Crystal, Case, Theory, Remark, Saddle-point energy with respect to the gaseous reactant [eV]
surface reaction (CH3)2NNH2(ads) → N(CH3)2(ads) + NH2(ads) on CO-covered Mo(110) (10.7 CO per nm²), 1.12 nm² cell, r2SCAN+rVV10//rev-vdW-DF2, the same calculation in rev-vdW-DF2 missed its lab check on clean surfaces' barriers; any barrier to entering the layer is left out, -0.52